First-principles data

Within transition-state theory on rev-vdW-DF2//r2SCAN+rVV10, RuO4 adsorbed on a full inhibitor layer of butyltrihydroxysilane (bound by Si(nBu)(OH)3 → SiC4H11O3* + H*; 2.8 per nm²), less one molecule per cell, on methylated a-SiO$_2$ slab modeling SiOCH, bearing 2.8 Si-CH$_3$ groups and 1.4 OH groups per nm² (1.45 nm² surface unit cell) (remark: not checked against measurements; one patch of a glass that a learned potential made; the slab may have a lower form; with estimated vibrations) is found to have an activation energy of non-dissociative desorption at 250 °C (Arrhenius) of 0.52 eV, a log10 of the molecular desorption rate constant in s⁻¹ at 150 °C of 9.2, a log10 of the molecular desorption rate constant in s⁻¹ at 250 °C of 10.4 and a log10 of the molecular desorption rate constant in s⁻¹ at 350 °C of 11.2.

PH3 adsorbed on amorphous Si$_3$N$_4$, surface groups: 4.3 NH$_2$/nm² + 4.3 NH/nm² (1.16 nm² surface unit cell) was studied in transition-state theory on HSE06-D3(BJ)//r2SCAN+rVV10 (remark: not checked against measurements; one patch of a glass that a learned potential made; the slab has a lower form), where its activation energy of non-dissociative desorption at 250 °C (Arrhenius) equals 0.32 eV, its log10 of the molecular desorption rate constant in s⁻¹ at 150 °C equals 11.1, its log10 of the molecular desorption rate constant in s⁻¹ at 250 °C equals 11.8, its log10 of the molecular desorption rate constant in s⁻¹ at 350 °C equals 12.3 and its log10 of the molecular desorption rate constant in s⁻¹ at 450 °C equals 12.6.

Within transition-state theory on rev-vdW-DF2//r2SCAN+rVV10, dichlorobis(cyclopentadienyl)hafnium adsorbed on a full inhibitor layer of aniline (bound by aniline → C6H6N* + ½ H2; 2.0 per nm²), less one molecule per cell, on bare (110) face of tungsten (1.48 nm² surface unit cell) (remark: not checked against measurements; with estimated vibrations) is found to have an activation energy of non-dissociative desorption at 250 °C (Arrhenius) of 1.42 eV, a log10 of the molecular desorption rate constant in s⁻¹ at 150 °C of 1.8, a log10 of the molecular desorption rate constant in s⁻¹ at 250 °C of 5.1 and a log10 of the molecular desorption rate constant in s⁻¹ at 350 °C of 7.2.